DFT results

Task: estimate the DD-PBE0 result for vacant O site in low-density amorphous InGaZnO4 (mass density 5.53 g/cm³) (sample #5 (168 atoms), Fermi level at the CBM, relative to ½O2) (remark: a learned potential made the glass; not checked against measurements; corrected for the glass's own relaxation).
Answer: lowest defect formation energy over all sites, charge state +2 3.59 eV